First-principles data

Crystal & Case & Method & Remark & Result \\
\hline
4H-SiC & ($\mathrm{Ti_{Si}}$ + $\mathrm{C_{i}}$) complex, 4H polytype, charge +1, spin 1/2, on the quasi-cubic site of Si, about Cs symmetry, nucleus: Si with 4 C at 1.84 to 1.89 Å, 3.26 Å from the atom with the most spin, mean of 2 alike & DD-PBE0 on HSE06 geometries & this charge is never the stable one; the isotropic part lacks core polarization & isotropic hyperfine interaction with the ²⁹Si nucleus -8.19 MHz; A$_{dip}$(²⁹Si) (A∥ = A$_{iso}$ + 2A_dip) -0.73 MHz \\
bare Mo(110) & surface Mo atom (bonded to 10 Mo, and to Se of the adsorbate; 0.1 Å above the adsorbate-free surface's top heavy atom; one of 2 alike) beside intact adsorbed H2Se, coverage 0.89 per nm² & RPBE ΔSCF on r2SCAN+rVV10 geometries & its lab check passed, but had no case like this; at best metastable, as a reacted form is lower & Mo 3d5/2 binding energy (referenced to the Fermi level, calibrated to one measured line) 227.70 eV; Mo 3d5/2 CLS relative to the substrate component -0.20 eV \\
clean Co(0001) & O atom (in C5MoO5; bonded to C; one of 3 alike) of the adsorbed product of the step Mo(CO)6 → Mo(CO)5* + CO*, adsorbed at an areal density of 1.19/nm² & r2SCAN+rVV10 & the product may have lower forms & O–C bond length 1.14 Å; vertical distance above the highest heavy atom of the adsorbate-free surface 3.6 Å \\
saddle point for gas-phase formation of Ta(GeH$_{2}$CH$_{3}$)(CH$_{3}$)$_{2}$Cl$_{2}$ from Ta(CH$_{3}$)$_{3}$Cl$_{2}$ and GeH$_{2}$ by insertion & on the singlet potential energy surface & ωB97X-D3(BJ) & - & absolute value of the imaginary frequency 147 1/cm; length of the extra tantalum-hydrogen bond connecting the two reaction partners 2.24 Å; Mayer bond order (MBO) of the additional Ta–H bond linking the reactants 0.20; total Hirshfeld charge of the reactant 1 fragment -0.07 e \\